| formula | symmetry | system | functional | average DOS within approximately ±0.4 eV of the Fermi level [states/eV per atom] |
|---|---|---|---|---|
| tin ditelluride (SnTe₂) | P6₃mc | Bi atom occupying a Sn lattice site (BiSn), substituted fraction x = 1/8 | rVV10 | 0.692 |
| MgNi₂Al | Fm3̄m | - | hybrid DFT (HSE06) | 0.433 |